Computed values

Q: What does DFT-r2SCAN give for hexagonal LaAgSi (P63mc)?
A: The small-sphere absorption in water over the 400–700 nm range is 17 μm²/μm³ and the small-sphere absorption in water over the 700–1350 nm range is 4.5 μm²/μm³.